Calculated properties

monoclinic K₂MgGeS₄ in C2, #5, (100) slab, 10.6 Å film by r2SCAN meta-GGA => surface energy 0.35 J/m2